Computed values

## hydroxylated m-ZrO<sub>2</sub>(-111) at a bridging OH coverage of 4.5 nm⁻², C atom (bonded to 3 H and C; one of 4 alike) of intact adsorbed Hf(NEtMe)4, coverage 0.75 per nm²
HSE06 ΔSCF on r2SCAN+rVV10 geometries results
remark: not checked against measurements; at best metastable, as a reacted form is lower; a bond of the surface opens
C 1s XPS chemical shift with respect to C bonded to 3 H and one C in gaseous tetrakis(ethylmethylamido)hafnium: -0.73 eV

## phosphorus on Al sites in the Al<sub>3</sub>Sc(111) / Ti-terminated TiN(111) coincidence interface, one solute atom per 0.87 nm², matched at 1:4 surface cells, rotated by 0°, TiN strained by -3.4% and -3.4%
RPBE results
remark: the same calculation in r2SCAN missed its lab check; an idealized interface, with no sites tried inside the TiN; the conductor would break within itself first
Rice-Wang change in work of separation per solute atom, solute on the Al<sub>3</sub>Sc fracture surface (negative if embrittling): -0.50 eV

## amorphous InGaZnO<sub>4</sub>, O atom (bonded to 1 Ga and 3 Zn; 2.44 Å from the defect) at an O vacancy with one H 3.5 Å away (charge -1; as H on metal; the missing O was bonded to 3 In and 1 Zn; the metals nearest to the vacant site are Zn at 1.5 Å, Zn at 1.7 Å, Zn at 1.8 Å, Zn at 2.4 Å and Zn at 3.2 Å)
DFT (r2SCAN) results
remark: not checked against measurements; a learned potential made the glass; metals trap two of the electrons, and in HSE06 such forms are almost never as stable as charge +1; includes a lasting rearrangement of the glass; without the cell's charged background, about 0.2 eV higher per unit of positive charge; with the core hole its sign may differ
initial-state ΔBE(O 1s) vs. the O mean in the defect-free film: 0.87 eV
initial-state O 1s core-level shift (CLS) from the same atom's binding energy in the pristine structure: 0.40 eV

## dissociation of adsorbed Al(CH<sub>3</sub>)<sub>2</sub>Cl into adsorbed Al(CH<sub>3</sub>)<sub>2</sub> and Cl on N(CH<sub>3</sub>)<sub>2</sub>-precovered Al/Sc-terminated Al<sub>3</sub>Sc(111) (4.3 N(CH<sub>3</sub>)<sub>2</sub>/nm²), 1.16 nm² cell
rev-vdW-DF2 results
remark: this method missed its lab check on clean surfaces' barriers; the surface itself rearranges; the layer rearranges into a higher form than its reference, and a lower one may exist; an adsorbed state may be short-lived; the barrier may be far too high, as the path may not begin at the reactant's lowest pose; a lower path, on which other bonds change too, may exist
activation energy from the adsorbed reactant: 1.30 eV

## amorphous In-Ga-Zn-O (In:Ga:Zn = 2:1:3), O atom (of those within 4 Å) whose 1s level changes most at an O vacancy (charge 0)
r2SCAN with a full core hole results
remark: such values missed their lab check; a learned potential made the glass; some sites may ionize in a larger cell; some sites include a lasting rearrangement of the glass
O K-edge onset (σ = 0.25 Mb, 1 eV broadening, calibrated to expt. ZnO peak, avg. of 27 sites): 531.61 eV
O K-edge onset (σ = 0.25 Mb, 1 eV broadening, calibrated to expt. ZnO peak, min. of 27 sites): 530.68 eV
max E<sub>onset</sub> of the O K edge (27 sites, σ<sub>abs</sub> = 0.25 Mb, broadening 1 eV, aligned to exp. ZnO peak): 532.30 eV
1σ(E<sub>onset</sub>) for O K-edge absorption over 27 sites: 0.39 eV
site-averaged oxygen K-edge X-ray absorption onset for the 3 atoms bound to 2 indium and 1 gallium (taken at 0.25 Mb after 1 eV broadening and calibration to the experimental peak of ZnO): 531.77 eV
site-averaged oxygen K-edge X-ray absorption onset for the 4 atoms bound to 2 indium and 2 zinc (taken at 0.25 Mb after 1 eV broadening and calibration to the experimental peak of ZnO): 531.24 eV

## Ti substituting for Al at the Σ7 (321)[-111] symmetric tilt grain boundary in CsCl-type NiAl, one solute atom per 0.92 nm²
RPBE results
remark: not checked against measurements
effect of solute on work of separation, per solute atom, Rice-Wang (positive = cohesion-enhancing, negative = embrittling), without solute rearrangement to other surface sites: 0.27 eV

## cubic RuTi (space group Pm-3m, no. 221), vacancy-mediated Ta diffusion, on Ti's site, paired with a vacancy of Ti
PBEsol on r2SCAN geometries results
remark: the same calculation in r2SCAN missed its lab check
E<sub>a</sub> for diffusion at constant c<sub>v</sub>: 3.24 eV

## gas-phase addition reaction of MoO<sub>2</sub>Cl<sub>2</sub> with HCOOH giving MoO(HCOO)(OH)Cl<sub>2</sub>
ωB97X-D3(BJ) results
q<sub>Hirshfeld</sub>(Mo) in the product: 0.92 e

## cubic carbon (space group Fd-3m, no. 227), substitutional Ca atom (Ca<sub>C</sub>), charge +2, 2 unpaired electrons, no free-carrier scattering, 1e20 defects/cm³
HSE06 (partly with r2SCAN force constants) + T-matrix and Boltzmann transport results
remark: the same calculation in r2SCAN missed its lab check on dopants that give free carriers; leaves out scattering by the defect's spin or reorientation; rough, as its spin state depends on the k-points
⟨τ<sub>ph</sub>-def⁻¹⟩ at 4 THz: 170 ns⁻¹
⟨τ<sub>ph</sub>-def⁻¹⟩ at 6 THz: 180 ns⁻¹
⟨τ<sub>ph</sub>-def⁻¹⟩ at 8 THz: 32 ns⁻¹
⟨τ<sub>ph</sub>-def⁻¹⟩ at 12 THz: 70 ns⁻¹
⟨τ<sub>ph</sub>-def⁻¹⟩ at 16 THz: 170 ns⁻¹
⟨τ<sub>ph</sub>-def⁻¹⟩ at 24 THz: 150 ns⁻¹

## NH<sub>3</sub>-assisted hydrolysis of the Si–N bond in the silicon nitride cluster model Si(OH)<sub>2</sub>F-NHSiH<sub>3</sub> in aqueous solution, 3 further explicit waters, etchant at 1 mol/L, associative path
ωB97M-V/SMD//B3LYP-D4 results
remark: this method missed its lab check; ωB97M-V's Si-N barriers are far below those from measured etch rates
gas-phase electronic energy component of the Gibbs free energy of activation at 25 °C: -61.9 kJ/mol
ΔΔG‡_solv (continuum model, 25 °C): 31.2 kJ/mol
ZPE contribution to ΔG‡ at 25 °C: 12.5 kJ/mol
thermal enthalpy contribution to the Gibbs free energy of activation at 25 °C: -2.1 kJ/mol
entropic barrier −TΔS‡ at 25 °C: 56.7 kJ/mol

## amorphous Ga-Zn oxide (Ga:Zn = 2:1), Zn atom (bonded to 4 O at 1.87 to 1.99 Å), defect-free, quenched sample 8
LAK on r2SCAN geometries results
remark: such values missed their lab check; a learned potential made the glass; the sign means little, as η is near 1
QCC C_Q for Zn-67: 20.5 MHz

## clean In<sub>0.5</sub>Ga<sub>0.5</sub>As(110), Si atom (in ClH2Si; bonded to 2 H and Cl, and to As of the surface) of reacted SiH2Cl2 (split into ClH2Si (on As) and Cl (on Ga)), coverage 0.69 per nm²
r2SCAN ΔSCF on r2SCAN+rVV10 geometries results
remark: not checked against measurements; the alloy is an ordered stand-in; other products may be lower
Si 2p3/2 core-level shift (CLS) referenced to Si with 2 H and 2 Cl neighbors in the free SiH<sub>2</sub>Cl<sub>2</sub> molecule: -2.53 eV
initial-state effect on the Si 2p3/2 XPS shift from Si bound to 2 H and 2 Cl in the free SiH<sub>2</sub>Cl<sub>2</sub> molecule: -0.12 eV
relaxation part of the Si 2p3/2 XPS chemical shift relative to silicon bonded to 2 hydrogen and 2 chlorine atoms in gas-phase SiH<sub>2</sub>Cl<sub>2</sub>: -2.41 eV

## hydroxylated, reconstructed SrO-terminated (001) surface of tetragonal SrTiO<sub>3</sub>, with OH bridging two Sr and lattice OH, after replacing 5.0 OH per nm² by Br, reaction OH(surface) + HBr(g) → Br(surface) + H2O(g), 1.21 nm² cell
rev-vdW-DF2//r2SCAN+rVV10 results
remark: not checked against measurements; a rebuilt layer, which a real surface needn't reach
integral reaction energy at this coverage, averaged from zero coverage: -0.78 eV
mean energy change of the reaction on going from 3.3 nm⁻² to this coverage: -0.43 eV

## reaction HfCpCl3* → HfCpCl2* + Cl* on Si-terminated HfSi(210) (axes b < c < a)
rev-vdW-DF2 results
remark: this method missed its lab check
activation energy from the adsorbed reactant: 0.38 eV
transition-state energy referenced to the vapor-phase reactant: -2.00 eV

## gaseous Sn3(Me)6S3 in the saturated vapor over solid Sn3(Me)6S3, molecular crystal, space group P21/c, 8 formula units per primitive cell
rev-vdW-DF2 results
remark: this method missed its lab check on differences between like compounds; melting and decomposition are ignored; this method overstates metal-organics' vapor pressures, on average over tenfold; this functional's sublimation energies depend on the pseudopotentials
mole fraction in the saturated vapor at a total pressure of 1 Torr: 1

## gas-phase dissociative ionization e⁻ + S(OH)(OtBu) → S(OH) + OtBu⁺ (rearranged) + 2 e⁻
r2SCAN-D4//ωB97X-D3(BJ) results
remark: not checked against measurements
E<sub>th</sub> (thermochemical, 0 K): 8.57 eV

## 4H-carborundum (space group P6<sub>3</sub>mc, no. 186), complex of substitutional vanadium on the Si site and substitutional B on the C site, 4H polytype, charge 0, on the C site with 4 Si at 1.89 Å and the Si site with 4 C at 1.88 to 1.89 Å, atom: C with 3 Si at 1.88 to 1.89 Å and 1 V at 1.94 Å, 1.9 Å from the defect
HSE06 ΔSCF on r2SCAN geometries results
remark: such values missed their lab check
carbon 1s core-electron binding energy minus its value at the same site in the defect-free lattice: -0.16 eV
C 1s core-level binding energy shift relative to the average over C sites in the perfect crystal: -0.19 eV

## low-cristobalite SiO<sub>2</sub>(101) (single-silanol coverage: 4.9 nm⁻²), band of the Si-O stretch of OH bonded to Si (mixed with the motion of the slab's own bonds; one mode per cell) at the reacting site before the step O-MoCl4* + H2S → O-MoCl3(SH)* + HCl (earlier: MoCl5 binds at O-H and loses Cl as HCl), 1.6 nm² cell
r2SCAN+rVV10 results
bond length averaged over the stretching bonds: 1.629 Å
axial component of the bond's Cartesian interatomic force constant: 26.4 eV/Å²
portion of the band attributable to the stated motion: 67 %

## wurtzite aluminium nitride (space group P6<sub>3</sub>mc, no. 186), complex of substitutional Si on the Al site and substitutional Ca on the Al site (Si<sub>Al</sub>–Ca<sub>Al</sub>), charge 0, atom: Ca with 5 N at 2.18 to 2.95 Å, part of the defect
PBEsol ΔSCF on r2SCAN geometries results
remark: such values missed their lab check, which had only other elements
Ca 2p core-level binding energy shift relative to substitutional Ca on the Al site in charge state -1: 0.58 eV

## the aqueous cleavage of the Si-C bond of Si(OH)-CH2 at a corner of the cage Si4(CH2)6, whose other corners bear H (a cluster model of SiC) by OH⁻, 3 further explicit waters, etchant at 1 mol/L, associative path
PBE0-D3(BJ)/SMD//B3LYP-D4 results
remark: this method missed its lab check; the change with temperature is unreliable
log10(k<sub>Eyring</sub>/s⁻¹) per bond at 80 °C with 1 mol/L etchant: -8.3

## B diffusion along the (11-23)[1-100] symmetric tilt grain boundary in hcp Ru
DFT-PBEsol results
remark: the same calculation in r2SCAN missed its lab check
relative energy of substitutional B, referenced to the most stable B state there: 1.42 eV
interstitial B energy relative to the most stable B site there: 0.00 eV

## a-In-Ga-O (cation ratio In:Ga = 1:5), O atom (bonded to 3 Ga at 1.86 to 2.01 Å), defect-free, quenched sample 7
LAK on r2SCAN geometries results
remark: such values missed their lab check; a learned potential made the glass
¹⁷O quadrupole coupling constant (C_Q): 6.26 MHz

## Cu on In's site near the interface of amorphous HfO2 on amorphous In2O3, 3.2 Å into the amorphous In2O3 from interface 1
hybrid DFT (HSE06) results
remark: one site in one model; the glass itself may hold the carrier; includes a wider rearrangement of the stack; involves a charge at which the stack's own anions bond to each other
(+4/+3) charge transition level above the a-In<sub>2</sub>O<sub>3</sub> VBM: 0.39 eV
(+3/+2) charge transition level above the a-In<sub>2</sub>O<sub>3</sub> VBM: 0.90 eV
(+2/+1) charge transition level above the a-In<sub>2</sub>O<sub>3</sub> VBM: 1.46 eV
(+2/0) charge transition level above the a-In<sub>2</sub>O<sub>3</sub> VBM: 1.48 eV
(+1/-1) charge transition level above the a-In<sub>2</sub>O<sub>3</sub> VBM: 1.46 eV

## interstitial Cl near the interface of amorphous HfO2 on amorphous InGaZn4O7, 3.2 Å into the amorphous InGaZn4O7 from interface 2, bonded to 3 Hf + 1 In + 1 Zn at charge +3, bonded to 2 Zn at charge -1
hybrid DFT (HSE06) results
remark: one site in one model; its depth differs with its charge
net spin moment, q = +2: 1 Bohr magnetons
nearest-neighbour distance of the Cl atom (Cl–Zn), q = +2: 2.506 Å
intrinsic atomic orbital (IAO) partial charge of Cl in charge state +2: -0.28 e
highest Hirshfeld atomic spin density, on O, q = +2: 0.46 Bohr magnetons

## otherwise H-covered Ge(001) with a (2×1) reconstruction, reaction SiH2Cl2(g) → SiH2Cl* + Cl* (dissociative adsorption; SiH2Cl goes to the Ge atom and Cl to the Sn atom) at neighbouring atoms of two dimers in one row (bare Ge and bare Sn), 2.56 nm² cell
r2SCAN+rVV10 results
transition-state interatomic distance of the Si–Ge bond made in the reaction: 2.83 Å
transition-state interatomic distance of the Cl–Sn bond made in the reaction: 2.85 Å
TS bond length of the Si–Cl bond that is cleaved: 2.18 Å
lower limit of the transition-state imaginary frequency: 102 cm-1

## gaseous MgC11H21NO3 in the saturated vapor over solid Mg2(dmamp)2(acac)2, molecular crystal, space group P-1, 1 formula unit per primitive cell
PBE0-D4//rev-vdW-DF2 results
remark: the same calculation in rev-vdW-DF2 missed its lab check on differences between like compounds; melting and decomposition are ignored; this method overstates metal-organics' vapor pressures, on average over tenfold
mole fraction in the saturated vapor at a total pressure of 1 Torr: 3.4e-10

## reactant complex of the gas-phase ligand exchange Ir(Me-amd)(CO)2 + Al(CH3)3 → Ir(CH3)(CO)2 + Al(Me-amd)(CH3)2, singlet; Me-amd: N,N'-dimethylacetamidinate
ωB97X-D3(BJ) results
S − S(separated reactants) at 298 K and 1 bar: -207.0 J/(mol K)
Hirshfeld fragment charge (first reactant): 0.36 e

## SiF<sub>4</sub>* → SiF<sub>3</sub>* + F* elementary reaction on Si-terminated Mo<sub>3</sub>Si ((110) facet) with an F precoverage of 14.8 per nm², 1.35 nm² cell
RPBE//rev-vdW-DF2 results
remark: the layer has a lower arrangement that the search missed; the barrier may be too high, as the path starts above the reactants' lowest state; the surface itself rearranges; counts from the reactant's rearranged layer; the top may be too high, as its layer is in a higher form than the reactant's; may include a further rebuilding of the surface
transition-state energy referenced to the vapor-phase reactant: 3.67 eV
transition-state destabilisation relative to the clean surface, both energies referenced to the gas (positive = less stable): 2.52 eV

## TS1 of the acid hydrolysis, with H<sub>3</sub>O⁺ in aqueous solution, of the Si-O bond linking Si(OH)<sub>3</sub> and OSiH<sub>3</sub> in a SiO<sub>2</sub> cluster model, 4 further explicit waters, etchant at 1 mol/L, associative path; at this point: Si-O forms
B3LYP-D4/C-PCM results
Si(central)–O(leaving) bond length: 1.663 Å
imaginary frequency magnitude: 136 cm-1
internuclear distance of the nascent Si–O bond: 2.310 Å
bond angle between the attacking and departing groups: 179 °

## pristine (001) facet of C54-type TiSi<sub>2</sub>, surface Si atom (bonded to 4 Ti and Si, and to Ti of the adsorbate; level with the adsorbate-free surface's top heavy atom; one of 2 alike) beside intact adsorbed Ti(OiPr)4, coverage 0.64 per nm²
r2SCAN on r2SCAN+rVV10 geometries results
remark: the thin slab distorts; the surface is metastable, as it has a lower form
ground-state QTAIM charge of Si: -0.70 e
Bader charge on Si in the core-hole state, including the charge of the hole: -1.13 e

## Ta4N5 (space group I4/m), Hf migration by the interstitial mechanism
DFT (r2SCAN) results
remark: not checked against measurements
E<sub>m</sub> along [001]: 5.39 eV
upper bound on the migration barrier for three-dimensional diffusion: 5.50 eV
solution energy at the highest saddle point, relative to bulk Hf: 4.57 eV

## HfO<sub>2</sub> + 6.25 at.% Y + 6.25 at.% Nb (cation basis), orthorhombic Pbca, antipolar, clamped to the polar phase's (001) plane at 0% biaxial strain, in its own lowest orientation, one quasi-random Hf28Y2Nb2O64 cell
DFT (LDA) results
remark: not checked against measurements
shortest lattice parameter of the pseudocubic cell: 4.966 Å
intermediate edge length of the pseudocubic cell: 4.989 Å
longest pseudocubic lattice parameter: 5.189 Å